- Ba2HfTe2S2 (space group I4/mmm): r2SCAN+rVV10 and r2SCAN effective longitudinal optical phonon frequency 26 meV
- scheelite-type ScVO4 (space group I41/a): r²SCAN effective longitudinal optical phonon frequency 78 meV
- SrLuCuS3 (space group No. 63): r²SCAN effective longitudinal optical phonon frequency 31 meV
- irarsite (IrAsS) (space group No. 198): r²SCAN effective longitudinal optical phonon frequency 34 meV